Simulation summary

compound  space group  system  functional  remark  result
complex of CoClI with AlClI₂ formed when CoCl₂ and AlI₃ exchange ligands in the gas phase  -  quartet state  ωB97X-D3(BJ)  -  d(Al–Cl) for the bond formed by the reaction 2.19 Å; MBO(Al–Cl) for the bond formed during the reaction 0.84
gas-phase dissociative ionization e⁻ + PH(NEtMe)2 → P(NEtMe)2 + H⁺ + 2 e⁻  -  -  r2SCAN-D4//ωB97X-D3(BJ)  not checked against measurements  reaction threshold energy from thermochemistry at 0 K 16.67 eV
elementary step Ti(CH₃)Cl₂* → Ti(CH₃)Cl* + Cl* at the Si/Ti-terminated (0001) surface of Ti₅Si₃  -  -  harmonic transition-state theory on r2SCAN+rVV10//rev-vdW-DF2  the same calculation in rev-vdW-DF2 missed its lab check on barriers; run without spin, with rev-vdW-DF2's change with spin added; the program warned about an electronic state  log10 k_f(200 °C) in s⁻¹ 8.0; log10 k_f(300 °C) in s⁻¹ 8.8; log10 k_f(400 °C) in s⁻¹ 9.4; lg(k_rev/s⁻¹) at 300 °C, site-normalised, unit coverages 4.4
GaAs  -  Zn_Ga-V_As, charge 0, atom: Zn with 3 As at 2.38 Å, part of the defect  r2SCAN ΔSCF  such values missed their lab check, which had only other elements; one k-point can split like atoms by about 0.3 eV  Zn 2p core-level binding energy shift relative to substitutional Zn on the Ga site in charge state -1 0.78 eV; initial-state term of ΔE_B(Zn 2p) (reference: Zn on the Ga site, defect charge -1) 0.64 eV; final-state relaxation contribution to the Zn 2p BE shift (reference: Zn on the Ga sublattice at charge -1) 0.14 eV
amorphous In-Zn-O with In:Zn = 2:1  -  O atom (bonded to 3 In and 1 Zn at 2.08 to 2.24 Å), defect-free quenched configuration #4  r2SCAN with semicore states  such values missed their lab check; a learned potential made the glass  ¹⁷O quadrupole coupling constant (C_Q) -3.26 MHz
gaseous S(NHMe)(NEtMe)  -  name: (ethylmethylamido)(methylamido)sulfur  G0W0@ωB97X-D3(BJ)//ωB97X-D3(BJ)  -  binding energy of occupied level 1, counted from the highest, with levels of like energy grouped 8.6 eV; binding energy of occupied level 2, counted from the highest, with levels of like energy grouped 8.8 eV; binding energy of occupied level 3, counted from the highest, with levels of like energy grouped 9.8 eV; binding energy of occupied level 4, counted from the highest, with levels of like energy grouped 12.0 eV; binding energy of occupied level 5, counted from the highest, with levels of like energy grouped 12.5 eV; binding energy of occupied level 6, counted from the highest, with levels of like energy grouped 13.3 eV
the gas-phase dissociative ionization e⁻ + MoF5(NiPr2) → MoF5 + NiPr2⁺ (rearranged) + 2 e⁻  -  -  PBE0-D3(BJ)//ωB97X-D3(BJ)  not checked against measurements  reaction threshold energy from thermochemistry at 0 K 6.53 eV
diamond cubic Si  Fd-3m  S on Si's site next to Te on Si's site, charge +1, spin 1/2, about Cs symmetry, nucleus: Si with 4 Si at 2.35 to 2.37 Å, 5.87 Å from the atom with the most spin, mean of 2 alike  DD-PBE0 on HSE06 geometries  probably depends on the cell's size; sensitive to the k-mesh  net unpaired spin inside the atomic Voronoi polyhedron 0.008 electrons
the aqueous cleavage of the Si-N bond of Si(NH2)2-NH in the ring Si(NH2)2NH(SiH2NH)3 (a cluster model of silicon nitride) by water (helped by H3PO4)  -  3 further explicit waters, etchant at 1 mol/L, associative path  r2SCAN-D4/SMD//B3LYP-D4  this method missed its lab check; in ωB97M-V/SMD it lies below a neighboring minimum, so is no barrier from that side  TS4 Gibbs energy ΔG referenced to the separate reactants at 25 °C (transfer of hydrogen) -35.8 kJ/mol
hexagonal Ti₂AlC  P6₃/mmc  decohesion between adjacent (10-10) planes, MAX-phase structure, a corrugated cut whose sides interlock by 0.88 Å, with Al outermost on both sides  r2SCAN  -  P-wave modulus perpendicular to the plane 324 GPa
amorphous Ga-Zn-O with Ga:Zn = 1:2  -  Zn atom (bonded to 4 O; 2.82 Å from the defect) at interstitial H (charge +1; as a hydroxyl; nearest metals Ga at 2.5 Å, Zn at 2.5 Å, Zn at 2.8 Å, Ga at 3.0 Å and Zn at 3.3 Å)  r2SCAN  not checked against measurements; a learned potential made the glass; includes a lasting rearrangement of the glass; without the cell's charged background, about 0.2 eV higher per unit of positive charge; with the core hole its sign may differ  initial-state ΔBE(Zn 1s) vs. the Zn mean in the defect-free film -0.37 eV; initial-state ΔBE(Zn 1s) vs. the same atom without the defect 0.23 eV
trigonal Nb₂N  P-31m  vacancy-mediated lanthanum diffusion, substituting for Nb, as a complex with a vacant Nb site  optB86b-vdW on r2SCAN geometries  the same calculation in r2SCAN missed its lab check  activation energy of diffusion at a fixed vacancy concentration 2.73 eV
amorphous-phase La₂Si₂O₇  -  reaction La-O + H2S → La-SH + H-O of one molecule with one La-O bond, one representative 2.51 Å La–O bond, attacked La bonded to 8 O, leaving O bonded to 1 Si and 3 La at 103°, 106° and 118° to the bond, product state  r2SCAN+rVV10  a learned potential made the glass; other bonds change too; the molecule splits at another bond first; the attacked bond doesn't fully break  attacked-La Bader charge 2.22 e; Bader effective charge of the departing O atom -1.49 e; q_Bader(S of the molecule) -0.68 e; Bader charge q(H) of the transferred atom 0.64 e
ordered Hf₀.₅Zr₀.₅O₂  Pc  Al_Hf-Si_Hf, polar orthorhombic phase, Hf and Zr in alternate (001) planes, charge -1, C1 symmetry, local vibrational mode: the 3rd highest of 3  r2SCAN  its lab check passed, but had no case like this  Δω_harm (²⁸Si→³⁰Si at defect Si) -11.0 cm⁻¹; harmonic wavenumber shift Δν for ¹⁸O-for-¹⁶O substitution at one oxygen atom 1.66 Å from the defect's silicon -14.5 cm⁻¹
AlN  -  Sc_Al-Ti_Al, charge 0, spin 1/2, about Cs symmetry, nucleus: Al with 4 N at 1.88 to 1.91 Å, 3.02 Å from the atom with the most spin  r2SCAN on HSE06 geometries  -  net unpaired spin inside the atomic Voronoi polyhedron 0.008 electrons
breaking of the Si-O bond in a cluster model of SiO₂, Si(OH)₃-OSi(OH)₃, on reaction with HF in the aqueous phase  -  with 2 extra explicit water molecules and 1 M etchant, via an associative route  PBE0-D3(BJ)/SMD//B3LYP-D4  this method missed its lab check; the change with temperature is unreliable  log₁₀(k_TST/s⁻¹) per bond (80 °C, [etchant] = 1 M) 2.7
hydroxylated (0001) surface of hexagonal La₂O₃ with 10.0 OH groups per nm²  -  reaction O-La(iPrCp)2* + H2O → O-La(iPrCp)(OH)* + iPrCpH (co-reactant's ligand exchange; following O-H* + La(iPrCp)3 → O-La(iPrCp)2* + iPrCpH; the grafted La is bonded to one O and two OH of the surface), 1.20 nm² simulation cell  transition-state theory on r2SCAN+rVV10  this method missed its lab check on barriers; the barrier may be largely the molecule's release from another site; the products lie above the transition state  log10 of the gas-surface reaction rate in s⁻¹ per free site at a reactant gas pressure of 1 Torr and 100 °C 3.2; log10 of the gas-surface reaction rate in s⁻¹ per free site at a reactant gas pressure of 1 Torr and 200 °C 3.0; log10 of the gas-surface reaction rate in s⁻¹ per free site at a reactant gas pressure of 1 Torr and 300 °C 2.9; log10 of the gas-surface reaction rate in s⁻¹ per free site at a reactant gas pressure of 1 Torr and 400 °C 2.9; base-10 logarithm of the rate constant (s⁻¹) at 100 °C, with the adsorbed state as the initial state 3.7; base-10 logarithm of the rate constant (s⁻¹) at 200 °C, with the adsorbed state as the initial state 5.7
(V_O + 2H) defect near the interface of orthorhombic Hf₀.₅Zr₀.₅O₂(100) on an amorphous SiO₂ layer  -  in o-Hf₀.₅Zr₀.₅O₂, 5.9 Å away from interface 1  HSE06  one site in one model  net spin moment, q = -4 0.00 μB
amorphous In-Zn oxide (In:Zn = 5:1)  -  O atom (bonded to 4 In at 2.17 to 2.42 Å), defect-free, quenched sample 3  LAK on r2SCAN geometries  such values missed their lab check; a learned potential made the glass  ¹⁷O quadrupole coupling constant (C_Q) 2.42 MHz
cubic ordered In₀.₂₅Al₀.₇₅As  P-43m  point defect Ca_In, chemically ordered alloy  DD-RSH-CAM  may be too deep; not converged with the cell's size; a lower state may be missing; this method missed its lab check on levels  FWHM at 300 K of the luminescence from electron capture by a centre of charge 0 0.28 eV
the gas-phase ligand exchange PtH(CH3)2Cp + AlH3 → PtH2(CH3)Cp + AlH2(CH3)  -  -  ωB97X-D3(BJ)  -  singlet TS entropy with respect to the isolated reactants (step 1 of 2, 298 K, 1 bar) -162.4 J/(mol K); vibrational zero-point term in H(TS) − H(separated reactants) for elementary step 1 of 2 along the singlet route 7.9 kJ/mol
aqueous [Ca(NH2OH)(OH)(H2O)6]⁺  -  dodecahedral, singlet, ligand bound by 1 amine N, protonated at O on N; ligand, in any protonation state: hydroxylamine  ωB97M-V/SMD//B3LYP-D4 with no outer waters  -  Ca IAO atomic charge 1.75 e; intrinsic atomic orbital (IAO) charge of the NH₂OH ligand -0.12 e; ⟨q_IAO⟩ of the H₂O ligands 0.02 e; IAO fragment charge of the hydroxido ligand -0.77 e; intrinsic atomic orbital (IAO) charge of the most positive hydrogen 0.423 e
amorphous 5:1:6 indium-gallium-zinc oxide  -  Zn atom (bonded to 3 O and 1 H; to 4 O without the defect; 1.89 Å from the defect) at an O vacancy holding one H (charge +1; as H on metal; the missing O was bonded to 4 Zn; nearest metals Zn at 1.9 Å, Zn at 1.9 Å, Zn at 1.9 Å, Zn at 2.2 Å and Ga at 3.4 Å)  LAK on r2SCAN geometries  such values missed their lab check; a learned potential made the glass  nuclear quadrupole coupling constant C_Q of ⁶⁷Zn 25.1 MHz
SiO₂(101) (α-cristobalite, 4.9 single silanols/nm²)  -  band of the O-H stretch of weakly hydrogen-bonded OH bonded to Hf and Si (mixed with the O-H stretch of hydrogen-bonded OH bonded to Si; one mode per cell) at the reacting site after the step O-HfCl3* + Me2NNH2 → O-HfCl2(NHNMe2)* + HCl (earlier: HfCl4 binds at O-H and loses Cl as HCl), slab model with a cell area of 1.6 nm²  r2SCAN+rVV10  such values missed their lab check in r2SCAN+rVV10; the product may have lower forms  harmonic vibrational wavenumber ν̃ 3647 cm⁻¹; harmonic band position after H → D exchange 2657 cm⁻¹